Q: What does DD-PBE0 give for nitrogen substituting for oxygen in amorphous indium gallium zinc oxide (In:Ga:Zn = 1:4:1) (mean over sites, Fermi level at the conduction band minimum, against ½N2 and ½O2) (remark: a learned potential made the glass; not checked against measurements, and a related check on crystals missed)?
A: The defect formation energy, q = +1 is 6.23 eV and the defect formation energy, q = -1 is 3.13 eV.

Q: What does rev-vdW-DF2 give for Ni(CO)2 adsorbed on Ni/Si-terminated NiSi(111) (remark: this method missed its lab check)?
A: The formation energy relative to Ni(s), CH4(g), H2O(g) and H2(g) is 2.47 eV.

Q: What does rev-vdW-DF2 give for CH3CH(CH)NC(CH3)N/Co(0001) (remark: this method missed its lab check)?
A: The formation energy relative to CH4(g), NH3(g) and H2(g) is 4.51 eV.

Q: What does optB88-vdW//rev-vdW-DF2 give for SiClI adsorbed on the Si-terminated CoSi2(111) surface (remark: the same calculation in rev-vdW-DF2 missed its lab check)?
A: The formation energy ΔEf with respect to gaseous HCl, SiH4, HI and H2 is -2.46 eV.